DFT results

Within hybrid DFT (HSE06), the point defect Vac$_{\mathrm{Al}}$ (q = 0) (5-fold site) in tetragonal Al$_{3}$Zn$_{4}$La$_{2}$Si in P$\bar{4}$m2, No. 115 (40-atom supercell, referenced to the pure elements) (remark: doubtful: it includes the strain energy of another functional's geometry) is found to have a formation energy of 1.2 eV.

orthorhombic SnAl$_{2}$O$_{5}$ in Cmcm, No. 63 was studied in hybrid DFT (HSE06), where its calculated widest DOS gap near the Fermi level E$_{F}$ equals 5.187 eV and its calculated electronic gap between occupied and empty levels equals 5.187 eV.

The point defect Zr$_{\mathrm{In}}$ in TiAl3-type InPd$_{3}$ in I4/mmm, No. 139 (1/8 substitution) was studied in optB86b-vdW (remark: doubtful: it includes the strain energy of another functional's geometry), where its ΔE$_{sub}$ equals -1.4 eV.

An atomically thin sheet of monoclinic ScSbSe$_{3}$ in P2$_{1}$/m, No. 11 (1L) was studied in vdW-DF-cx, where its E$_{vac}$ − E$_{VBM}$ equals 5.5 eV.

monoclinic V$_{2}$PtSe$_{6}$ in C2/m, No. 12 was studied in HSE06+D3(BJ), where its density of states within about 0.2 eV of the Fermi energy equals 0.331 states/eV per atom, its spin polarisation near the Fermi level equals 48.84 % and its largest atomic spin magnetic moment equals 1.571 μ_B.

monoclinic ordered WS$_{1.5}$Se$_{0.5}$ in P2$_{1}$/m, No. 11 was studied in HSE06@PBE, where its calculated energy gap equals 1.4 eV.

the tetragonal CuMgBa(101) surface in P4/nmm, No. 129 (slab thickness = 7.8 Å) was studied in SG4 (remark: doubtful: it includes the strain energy of another functional's geometry), where its surface energy σ equals 0.6 J m⁻².

Vanadium at the Cr position (site 3 of 3) in rhombohedral Cr$_{7}$Mo in R$\bar{3}$m, No. 166 (1/28 substitution) was studied in DFT (PBEsol), where its ΔE$_{sub}$ equals -0.4 eV.

The point defect In$_{\mathrm{Pb}}$ in α-lead(IV) oxide in Pbcn, No. 60 (1/8 substitution) was studied in r2SCAN+rVV10, where its calculated electronic gap between occupied and empty levels equals 0.000 eV.

the rhombohedral Sn$_{4}$Ti$_{7}$(10$\bar{1}$1) surface in R$\bar{3}$m, No. 166 (slab thickness = 9.5 Å) was studied in r2SCAN+D3(BJ)-ATM, where its calculated energy gap equals 0.0 eV.

Within vdW-DF-C09, the point defect Vac$_{\mathrm{P}}$ (q = 0) (site 1 of 4) in orthorhombic ordered AlP$_{0.75}$As$_{0.25}$ in Amm2, No. 38 (supercell of 32 atoms) (remark: doubtful) is found to have a calculated widest DOS gap near the Fermi level E$_{F}$ of 0.770 eV.

Within hybrid DFT (HSE06), the trigonal AlNbZrC(10$\bar{1}$0) surface in P$\bar{3}$m1, No. 164 (slab thickness = 8.3 Å) is found to have a workfunction of 3.9 eV.

Within r2SCAN+D3(BJ), the point defect Vac$_{\mathrm{S}}$ (q = 0) (next to 1 Hg and 3 Zn) in trigonal Zn$_{3}$Hg$_{2}$CdS$_{6}$ in P3m1, No. 156 (supercell of 48 atoms) is found to have a calculated widest DOS gap near the Fermi level E$_{F}$ of 0.985 eV and a calculated electronic gap between occupied and empty levels of 0.985 eV.

Within MS0, the point defect Vac$_{\mathrm{Au}}$ (q = 0) in tetragonal ZnAuSrSi$_{2}$ in I$\bar{4}$m2, No. 119 (25-atom supercell, referenced to the pure elements) (remark: doubtful: it includes the strain energy of another functional's geometry) is found to have a formation energy of 1.6 eV.

Within PBEsol+DMFT, monoclinic CoTaTe$_{2}$ in P2$_{1}$/c, No. 14 is found to have a largest local d moment surviving at long times in the paramagnet of 0.209 μ_B, a largest instantaneous d-electron local moment of 1.416 μ_B and a quasiparticle mass enhancement factor m*/m$_{b}$ of 1.271.

Within LDA (VWN), a thin film exposing the (010) face of Al$_{7}$Ga$_{2}$W$_{2}$ (approximately 12 Å thick, indexed in the ordered unit cell, with Pb on the outermost Ga sites) is found to have a density of states within about 0.2 eV of the Fermi energy of 0.466 states/eV per atom.